[ωB97M-V/SMD//B3LYP-D4 with no outer waters and a literature proton hydration energy] aqueous half-reaction [Cu(C2H3N)(H2O)5]²⁺ + e⁻ ⇌ [Cu(C2H3N)(H2O)3]⁺ + 2 H2O, ligand, in any protonation state: acetonitrile (remark: this method missed its lab check; the method's mean absolute error on like measurements is 0.49 V): E° vs SHE = 0.96 V